DFT-PBE run on Cr2ErB6 (Immm) finished: bulk modulus B0 = 237 GPa
r2SCAN+rVV10 run on PbCsAs (P6_3mc) finished: bulk modulus B0 = 25 GPa
DFT-PBE run on SmSiO2N (P4/mmm) finished: bulk modulus B0 = 235 GPa
DFT-r2SCAN run on Zn3OsLi2 (P-3m1) finished: bulk modulus B0 = 94 GPa